formula & case & method & remark & effective thin-film piezoelectric coefficient d33,f (substrate-clamped, along the surface normal) [pm/V] \\
\hline
polar orthorhombic (Pca21) Hf0.5Zr0.5O2 with Gd on 6.25% of the cation sites and compensating vacancies on 1.56% of the O sites & (001) film, -3% biaxial strain, Hf15Zr15Gd2O63 SQS cell, single domain, axis 1 = long axis, axis 3 ∥ P (fluorite reference) & PBEsol & not checked against measurements; functionals disagree widely & -1.72 \\
polar orthorhombic HfO2 (space group 29) with a cation-site Ce fraction of 6.25% & (111) film, -1% biaxial strain, Hf30Ce2O64 SQS cell, single domain, axis 1 = long axis, axis 3 ∥ P (fluorite reference) & r2SCAN & not checked against measurements & -2.94 \\
AlN (wurtzite), Zn content 8.33% and Zr content 8.33% of cation sites & (0001) film, +1% biaxial strain, one Al40Zn4Zr4N48 SQS, single-domain & PBEsol & the same calculation in r2SCAN+rVV10 missed its lab check & 7.80 \\
polar orthorhombic (Pca21) HfO2 with Y on 6.25% of the cation sites and compensating vacancies on 1.56% of the O sites & (001) film, +1% biaxial strain, Hf30Y2O63 SQS cell, single domain, axis 1 = long axis, axis 3 ∥ P (fluorite reference) & PBEsol & not checked against measurements & -4.30 \\
wurtzite AlN doped with 25% Sc on the cation sites & (0001) film, +3% biaxial strain, one Al36Sc12N48 SQS, single-domain & r2SCAN & not checked against measurements & 17.44 \\
wurtzite Al0.67Sc0.33N doped with 16.7% La on the cation sites & (0001) film, -1% biaxial strain, one Al24Sc16La8N48 SQS, single-domain & PBEsol & the same calculation in r2SCAN+rVV10 missed its lab check & 10.74 \\
polar orthorhombic (Pca21) HfO2 with Gd on 12.5% of the cation sites and compensating vacancies on 3.12% of the O sites & (001) film at -2% biaxial strain, one quasi-random Hf28Gd4O62 cell, single domain, axis 1 the long one and 3 along the polarization as counted from fluorite & LDA & not checked against measurements; functionals disagree widely & -1.42 \\
polar orthorhombic Hf0.5Zr0.5O2 (space group 29) with a cation-site Ti fraction of 12.5% & (111) film, 0% biaxial strain, Hf14Zr14Ti4O64 SQS cell, single domain, axis 1 = long axis, axis 3 ∥ P (fluorite reference) & r2SCAN & not checked against measurements & -5.20 \\